Computed values

r2SCAN+rVV10//rev-vdW-DF2 run on B_ad on Mo(110) (remark: the same calculation in rev-vdW-DF2 missed its lab check) finished: formation energy relative to BH₃(g) and H₂(g) = -1.07 eV